formula  symmetry  system  functional  remark  electron effective mass [m_e]
rhombohedral NiCdF6  R-3  -1% uniaxial strain along [0001]  PBEsol  doubtful  3.44
rhombohedral YGa3B4O12  R32  at 16 GPa  r2SCAN  -  1.15
cubic Pb2GaNbO6  Fm-3m  -  LDA  doubtful  0.27
tetragonal NaAlSiTe4  I-4  -  LDA  -  2.30
rhombohedral CsNa2Au3Sb2  R-3m  -  OFR2  -  0.21
trigonal YAl3B2N6  P3m1  at 10 GPa  r2SCAN  doubtful  1.82
Al3Sc2In2N7  I4/mmm  +1.5% biaxial strain in the (001) plane  PBEsol  -  0.31
Cu3VO4  P-3m1  on the lattice of Cu3PO4  rev-vdW-DF2  -  0.76
1T-hafnium diselenide  P-3m1  +3% uniaxial strain along [0001], other dimensions held  optB88-vdW  -  0.47
hexagonal PbHOBr  P63mc  -  MGGAC  doubtful  0.52
orthorhombic PbHg3S2Se2  Pmm2  Amm2 order  PBEsol  -  0.43
monoclinic C6H8As2  P21/c  at 4 GPa  HSE06+D3(BJ)  -  0.46